Within DD-PBE0, nitrogen incorporated in place of oxygen in an amorphous In-Ga-O network (In-to-Ga ratio of 3 to 1) (O site originally coordinated by Ga (1.93 Å) and three In (2.14, 2.16 and 2.27 Å)) (remark: a learned potential made the glass; not checked against measurements, and a related check on crystals missed; one site in one model) is found to have an Ec − ε(1+/1−) of 0.92 eV and an ε(1+/1−) − Ev of 2.10 eV.